Computed values

According to PBEsol+D3, sodium strontium phosphide (NaSrP) [No. 216] (remark: doubtful) has a harmonic average of the effective mass of holes over crystal directions of 1.203 mₑ.
According to r2SCAN, Ca2TeF2 [I4/mmm] has a harmonic average of the effective mass of holes over crystal directions of 0.518 mₑ.